| formula | case | theory | remark | result |
|---|---|---|---|---|
| Si(001)-(2×1):H surface with SB steps of the nonrebonded type, bare only at the reaction site | reaction Ge2H6(g) → Ge2H5* + H* (dissociative adsorption) at two neighbouring atoms of a step's edge (bare Si and bare Si), lateral cell area of 4.73 nm² | rev-vdW-DF2//r2SCAN+rVV10 | r2SCAN+rVV10 missed its lab check on barriers; a barrierless path may exist; a spin crossing wasn't calculated | activation barrier relative to the adsorbed state 0.07 eV; TS energy vs. separated reactants -0.47 eV; reverse activation barrier E_a(rev) 2.14 eV; max(E_j − E_i) over all states i and later states j of the reaction path 0.07 eV |
| amorphous SiO2 after drying, with exposed, strained Si and a free OH coverage of 1.4 per nm² | reaction O-H* + Ru(tmm)(CO)3 → O-Ru(CO)3(tmm·H)* (Ru(tmm)(CO)3 = tricarbonyl(trimethylenemethane)ruthenium), slab cell with a surface area of 1.45 nm² | ωB97M-V//r2SCAN+rVV10 | r2SCAN+rVV10 missed its lab check on barriers; a lower path may exist; one patch of a glass that a learned potential made; the saddle covers only part of the step; the saddle may be that of another motion; the slab has a lower form | activation energy from the adsorbed state 1.13 eV; apparent activation energy relative to the separated reactants 0.39 eV |